{"formula": "Ni4Pd3Co", "sg": "P4/mmm, #123", "xc": "SevenNet-l3i5 (machine-learned potential)", "remark": "without LO-TO splitting", "top optical phonon [cm-1]": 257}
{"formula": "MgNaSb", "sg": "P4/nmm, #129", "xc": "PBEsol", "remark": "without LO-TO splitting", "top optical phonon [cm-1]": 280}
{"formula": "NiMnAu4Ge2S8", "sg": "Amm2, #38", "xc": "PET-OMat-S (machine-learned potential)", "remark": "without LO-TO splitting", "top optical phonon [cm-1]": 327}
{"formula": "Sc2MgTe4", "sg": "Ama2, #40", "xc": "MACE-MPA-0 (machine-learned potential)", "remark": "without LO-TO splitting", "top optical phonon [cm-1]": 241}
{"formula": "PbAl4Co5", "sg": "P4/mmm, #123", "xc": "r²SCAN", "remark": "doubtful; without LO-TO splitting", "top optical phonon [cm-1]": 409}
{"formula": "Tl3RuY3Ge2", "sg": "P-62m, #189", "xc": "PET-MAD-S 1.6 (machine-learned potential)", "remark": "without LO-TO splitting", "top optical phonon [cm-1]": 189}
{"formula": "Hf3WO8", "sg": "P-4m2", "xc": "SevenNet-0 (machine-learned potential)", "remark": "without LO-TO splitting", "top optical phonon [cm-1]": 613}
{"formula": "Al3Cu2CoTiScLi", "sg": "Pm, #6", "xc": "PBEsol", "remark": "without LO-TO splitting", "top optical phonon [cm-1]": 409}
{"formula": "RuAu2Br6", "sg": "R-3, #148", "xc": "rev-vdW-DF2", "remark": "without LO-TO splitting", "top optical phonon [cm-1]": 230}
{"formula": "FeLiN", "sg": "Pmn21, #31", "xc": "SevenNet-0 (machine-learned potential)", "remark": "without LO-TO splitting", "top optical phonon [cm-1]": 524}
{"formula": "RhRb5SeO2", "sg": "P4/mmm, #123", "xc": "SevenNet-l3i5+D3(BJ) (machine-learned potential)", "remark": "without LO-TO splitting", "top optical phonon [cm-1]": 624}
{"formula": "AuTi3", "sg": "Pm-3m, #221", "case": "lattice parameters set to Ti3Cu values", "xc": "EAM (force field)", "remark": "without LO-TO splitting", "top optical phonon [cm-1]": 309}